First-principles data

At the PBEsol level, Pd3TeSe5 (space group R3) shows an average volume per atom of 20.0 Å³ per atom. According to PBEsol, SrPbCr2O8 (space group I-4m2) has a c13 of 43.68 GPa, a c33 of 179.0 GPa, a c44 of 20.03 GPa, a ν_VRH of 0.369, a longitudinal acoustic velocity (polycrystalline average) of 4.353 km s⁻¹ and a speed of sound (shear waves, polycrystal) of 1.986 km s⁻¹.